In-Zn-O in the amorphous phase (In:Zn at. ratio 1:2), Zn atom (bonded to 3 O; to 4 O without the defect; 2.00 Å from the defect) at an O vacancy (charge 0; the missing O was bonded to 2 In and 3 Zn; nearest metals Zn at 2.0 Å, In at 2.0 Å, Zn at 2.1 Å, In at 2.2 Å and Zn at 2.5 Å)
functional: r²SCAN
remark: such values missed their lab check; a learned potential made the glass; it may ionize in a larger cell
⁶⁷Zn NMR quadrupolar coupling parameter C_Q: 17.9 MHz
asymmetry parameter η of the electric field gradient tensor: 0.42

ferroelectric lithium metaniobate in R3c, Ga_Nb center
functional: HSE06
remark: a further charge may be stable
lowest thermodynamically stable charge state: -2 e

the second intermediate in the aqueous cleavage of the Si-N bond of Si(NH2)3-NHSi(NH2)3 (a cluster model of silicon nitride) by F⁻, 3 further explicit waters, etchant at 1 mol/L, associative path; at this point: adduct
functional: ωB97M-V/SMD//B3LYP-D4
Wiberg bond order (WBO) of the silicon–nitrogen bond to the leaving group: 0.40
IAO-derived charge of the silicon center: 1.75 e
IAO-derived partial atomic charge on the N being displaced: -0.97 e
bond order (Wiberg) of the new Si–F linkage: 0.47

the aqueous cleavage of the Si-N bond of Si(NH2)3-NHSi(OH)3 (a cluster model of silicon nitride) by HF2⁻, 3 further explicit waters, etchant at 1 mol/L, associative path
functional: r²SCAN-D4/SMD//B3LYP-D4
remark: this method missed its lab check; the change with temperature is unreliable; probably overstates the barrier, as another protonated group would leave first; ωB97M-V's Si-N barriers are far below those from measured etch rates
per-bond log10 TST rate (rate in s⁻¹) for 1 M etchant at T = 80 °C: 7.0

molybdenum interstitial in amorphous TiO2, charge +3, mean over cells
functional: r²SCAN
remark: a learned potential made the glass
Bader charge on the molybdenum (Mo) atom before migration: 2.10 e
M_tot at the migration IS: 1.7 μ_B
nearest-neighbor distance of Mo in the initial state of migration: 2.02 Å
host strain energy at the start of the migration path: 3.93 eV

Co(tmeda)Cl2* + Al(C2H5)2* → Co(tmeda)Cl* + Al(C2H5)2Cl* on the Al/Co-terminated CoAl(110) surface, tmeda: tetramethylethylenediamine
functional: RPBE//rev-vdW-DF2
remark: this method puts whole depositions too far uphill; may include the slab's own magnetism
energy of reaction with all species adsorbed separately: -0.58 eV

one Mo adatom on 0.25 ML C/Ru(0001)
functional: PBEsol
remark: not checked against measurements; the added element's arrangement is assumed
activation energy for adatom hopping along the easiest direction: 0.582 eV

bare TiN(100), reaction [C2H3O2]* + Mo(NtBu)2(NMe2)2 → NMe2* + [C2H3O2]Mo(NtBu)2(NMe2)* (Mo(NtBu)2(NMe2)2 = bis(tert-butylimido)bis(dimethylamido)molybdenum) at a full inhibitor layer of acetic acid (bound by AcOH → C2H3O2* + ½ H2; 5.6 per nm²), less one molecule per cell,, 1.78 nm² cell
functional: r²SCAN+rVV10
remark: not checked against measurements; other bonds change too
TS energy relative to separated reactants: 1.03 eV
activation energy Ea referenced to the adsorbed state: 2.17 eV
E(adsorbed products) − E(separated reactants): -0.09 eV

scandium monosilicide in Cmcm, scandium–silicon divacancy
functional: r²SCAN
remark: this method missed its lab check on diffusion in compounds; uses lower magnetic states in which it wasn't relaxed
effective formation energy at 300 °C and exact stoichiometry: 3.41 eV

single Cl-for-O substitution in an amorphous oxide with cation composition In:Ga:Zn = 3:2:1, at an O site originally bonded to Zn at 2.01 Å, In at 2.04 Å, In at 2.10 Å
functional: r²SCAN
remark: a learned potential made the glass; not checked against measurements; one site in one model
ΔE_rxn of O vacancy filling (½Cl2 reference, charge 0 → +1, EF = EC, negative when favored): -2.09 eV
ΔE_rxn of O vacancy filling (½Cl2 reference, charge +2 → +1, EF = EC, negative when favored): -1.66 eV

gas-phase dissociative ionization e⁻ + MoCl5(NMe3) → MoCl4(NMe3)⁺ + Cl + 2 e⁻
functional: r²SCAN-D4//ωB97X-D3(BJ)
remark: not checked against measurements
thermochemical threshold at 0 K: 9.76 eV

gallium mononitride, O_i center, charge -2
functional: HSE06
O–Ga distance (4th to 6th nearest Ga atoms): 2.51 Å
bond-stretching force constant k between O and its 4th through 6th closest Ga atoms: -1.9 eV/Å²

alpha-beryllium monoxide, Si_Be center, neutral, 1e20 defects/cm³
functional: HSE06 (partly with r²SCAN force constants) + T-matrix and Boltzmann transport
remark: the same calculation in r2SCAN missed its lab check
κL (⊥ c, 300 K): 130 W m⁻¹ K⁻¹
c-axis lattice thermal conductivity κL at 300 K: 143 W m⁻¹ K⁻¹

adsorbate-free As-terminated Si(001) surface with 2×1 periodicity, reaction Sb2(g) → Sb2* (adsorption of a growth species), 2.36 nm² cell
functional: rev-vdW-DF2//r²SCAN+rVV10
remark: not checked against measurements; includes a rearrangement of the surface
adsorption energy E_ads (negative if bound): -2.39 eV

formation of adsorbed 1,3-cyclohexadiene and H* from cyclo[CH2CH2CH2CHCHCH]* on Mo(321), chd: 1,3-cyclohexadiene
functional: optB88-vdW//rev-vdW-DF2
remark: not checked against measurements
energy of reaction with all species adsorbed separately: -0.50 eV

β-trisilicon tetranitride, Pd_Si center, net spin 1 μB at charge -3 and 0 μB at charge -4
functional: HISS
remark: an unsure charge correction; such values missed their lab check
Franck–Condon relaxation energy in charge state -3 after a vertical transition from charge state -4: 1.37 eV
Huang–Rhys factor for lattice relaxation after the charge-state change -4 → -3, evaluated in charge state -3: 55
effective phonon energy at charge -3, -3/-4 configuration coordinate: 22 meV
Franck–Condon relaxation energy in charge state -4 after a vertical transition from charge state -3: 1.63 eV
Huang–Rhys factor for lattice relaxation after the charge-state change -3 → -4, evaluated in charge state -4: 41
effective phonon energy at charge -4, -3/-4 configuration coordinate: 36 meV